DFT results

one-OH-one-H-per-dimer Si(100)-(2×1) with all OH on the same side of the row, etch step (*Si)2(*SiH)Si(OH) + HF(g) → (*Si)(*SiH)SiF(OH) + *SiH (HF breaking the Si-Si back bond), A = 1.18 nm² per surface cell by HSE06-D3(BJ)//r2SCAN+rVV10 (remark: not checked against measurements) -> adsorption energy of the reactant in the initial state, negative when bound -0.68 eV, reaction energy from the separated reactants to the product -0.67 eV, ΔE (separated reactants → product, best site) -0.75 eV
α-cristobalite SiO2(101) with 4.9 single silanols per nm², reaction O-SiH2I* + H → O-SiH2* + HI (ligand's removal by a hydrogen atom; following O-H* + SiH2I2 → O-SiH2I* + HI; the grafted Si is bonded to one O of the surface), 1.63 nm² cell by HSE06-D3(BJ)//r2SCAN+rVV10 with a ωB97M-V cluster correction (remark: not checked against measurements; no other adsorption site was searched) -> pre-reaction adsorption energy (negative = energetically favorable) 0.12 eV